| compound | symmetry | system | method | remark | strain energy per atom [meV atom⁻¹] | mean in-plane normal stress in the tension-positive convention [GPa] |
|---|---|---|---|---|---|---|
| NbRuCuAl | Pmmm | +2.4% biaxial strain parallel to (001), zero out-of-plane strain | MACE-MPA-0 (machine-learned potential) | doubtful: it relaxed to a cell whose proportions differ from the given one's by over 8% | 23.44 | 9.866 |
| Li2FeCoP2 | P-4m2 | -0.5% biaxial strain in the (001) plane | DFT-PBE | - | 0.565 | -1.214 |